{"formula": "Ca2AgZn5", "sg": "P21/m", "case": "neutral Ag interstitial, 32-atom cell", "xc": "r2SCAN", "largest shift of a host atom [Å]": 0.728}
{"formula": "AcHLiSb", "sg": "P3m1", "case": "neutral point defect O_{i}, supercell size: 32 atoms", "xc": "r2SCAN", "largest shift of a host atom [Å]": 0.938}
{"formula": "FeIn5La", "sg": "P4/mmm", "case": "neutral point defect La_{i}, supercell size: 28 atoms", "xc": "PBEsol", "remark": "not the ground state", "largest shift of a host atom [Å]": 0.686}
{"formula": "I6KMnSb", "sg": "P312", "case": "neutral point defect K_{i}, supercell size: 27 atoms", "xc": "PBEsol", "largest shift of a host atom [Å]": 0.269}
{"formula": "FeCo2PtN", "sg": "P4/mmm", "case": "neutral H interstitial, 30-atom cell", "xc": "r2SCAN", "largest shift of a host atom [Å]": 0.022}
{"formula": "As4Te3", "sg": "C2/m", "case": "neutral point defect As_{i}, supercell size: 42 atoms", "xc": "rev-vdW-DF2", "largest shift of a host atom [Å]": 0.326}
{"formula": "CoLa6Zn2", "sg": "P-62m", "case": "neutral point defect V_{La} (14-fold site), supercell size: 27 atoms", "xc": "r2SCAN", "largest shift of a host atom [Å]": 0.635}
{"formula": "HfZr3V2N6", "sg": "P-1", "case": "neutral N interstitial, 24-atom cell", "xc": "r2SCAN", "largest shift of a host atom [Å]": 0.432}
{"formula": "Al4As5Ga3P2", "sg": "R3m", "case": "neutral point defect Ga_{i}, supercell size: 56 atoms", "xc": "r2SCAN", "largest shift of a host atom [Å]": 0.198}
{"formula": "AsIn6N5", "sg": "Cm", "case": "neutral point defect H_{i}, supercell size: 36 atoms", "xc": "r2SCAN", "largest shift of a host atom [Å]": 0.606}
{"formula": "Ba3O9Ta2Zr", "sg": "P4/mmm", "case": "neutral point defect Zr_{i}, supercell size: 30 atoms", "xc": "r2SCAN", "largest shift of a host atom [Å]": 0.450}
{"formula": "Ba2Ga3Si", "sg": "P-6m2", "case": "neutral point defect Ba_{i}, supercell size: 24 atoms", "xc": "r2SCAN", "largest shift of a host atom [Å]": 0.603}
{"formula": "Sr8Sb5S", "sg": "I-4", "case": "neutral Sr interstitial, 28-atom cell", "xc": "r2SCAN", "largest shift of a host atom [Å]": 0.450}
{"formula": "Al3As4Ga3Sb2", "sg": "Pmm2", "case": "neutral point defect Ga_{i}, supercell size: 24 atoms", "xc": "r2SCAN", "largest shift of a host atom [Å]": 0.192}
{"formula": "Ge2O6SnZn", "sg": "R3", "case": "neutral point defect F_{i}, supercell size: 40 atoms", "xc": "r2SCAN", "largest shift of a host atom [Å]": 0.477}
{"formula": "Ni2O6SrTe", "sg": "R3", "case": "neutral point defect V_{Te}, supercell size: 40 atoms", "xc": "r2SCAN", "largest shift of a host atom [Å]": 2.779}
{"formula": "AsBeHSr", "sg": "P4/nmm", "case": "neutral point defect H_{i}, supercell size: 32 atoms", "xc": "r2SCAN", "largest shift of a host atom [Å]": 0.817}
{"formula": "MoO6Ra2Y", "sg": "Fm-3m", "case": "neutral point defect H_{i}, supercell size: 30 atoms", "xc": "r2SCAN", "remark": "doubtful: the cell's symmetry or starting geometry may have kept it from a lower structure", "largest shift of a host atom [Å]": 0.208}
{"formula": "NiPt4", "sg": "I4/m", "case": "neutral point defect O_{i}, supercell size: 30 atoms", "xc": "PBEsol", "largest shift of a host atom [Å]": 0.393}
{"formula": "Y8PSe4S3", "sg": "R-3m", "case": "neutral Se interstitial, 32-atom cell", "xc": "r2SCAN", "largest shift of a host atom [Å]": 0.512}
{"formula": "B3RhW3", "sg": "Cmcm", "case": "neutral point defect B_{i}, supercell size: 42 atoms", "xc": "r2SCAN", "largest shift of a host atom [Å]": 0.550}
{"formula": "F4H4O2RbV", "sg": "C2/c", "case": "neutral point defect H_{i}, supercell size: 24 atoms", "xc": "r2SCAN", "largest shift of a host atom [Å]": 1.783}
{"formula": "Cd2MgSeTe2", "sg": "C2", "case": "neutral point defect Li_{i}, supercell size: 24 atoms", "xc": "PBEsol", "largest shift of a host atom [Å]": 1.535}
{"formula": "Cs2NaTiF6", "sg": "Fm-3m", "case": "neutral Ti interstitial, 30-atom cell", "xc": "PBEsol", "largest shift of a host atom [Å]": 1.068}